DFT results

According to DFT (r2SCAN), Tl2Ba4O6(CO3) (Cm) has a mean Tl Bader volume of 18.6 Å3, a mean Ba Bader volume of 23.9 Å3, a mean C Bader volume of 2.8 Å3 and a mean O Bader volume of 15.5 Å3.
At the r²SCAN+rVV10 level, C12H20N12Na2NiO18 (P-1, triclinic) shows a Ni quadrupolar coupling magnitude of 90.5 MHz and a highest NQR transition frequency for Ni of 45.6 MHz.
According to DFT (r2SCAN), Li6B4O9 (P21/c, monoclinic) has a number of 2p electrons per boron atom in filled states of 1.1, a band center ε_2p − E_VBM of occupied B states of -4.63 eV, a number of 2p electrons per oxygen atom in filled states of 5.1 and a band center ε_2p − E_VBM of occupied O states of -2.66 eV.
At the DFT (r2SCAN) level, V2RuGe (P21/m) shows a distance between nearest vanadium atoms of 2.50 Å and a first-neighbor distance r(Ru–Ge) of 2.52 Å.